Computed values

α-ZrW$_2$O$_8$, Zr-site Rh by the study of a defect (r2SCAN, against HSE06's band edges) → defect formation energy at mid-gap under the most favorable growth conditions 1.20 eV
Y$_3$Pd$_2$Ag$_3$ [P$\bar{6}$2m] by r2SCAN+rVV10 → ΔH$_f$ -0.6 eV/atom